DFT results

## bare Mo(110) surface, Cl atom (bonded to W) of intact adsorbed WOCl4, coverage = 0.89/nm2
r2SCAN ΔSCF on r2SCAN+rVV10 geometries results
remark: not checked against measurements; partly dissociated, with a bond stretched by over 18%; at best metastable, as a reacted form is lower
Cl 2p3/2 BE shift, initial-state part (adsorbate-free surface WF added, reference: Cl bonded to W in gas-phase WOCl4): -1.70 eV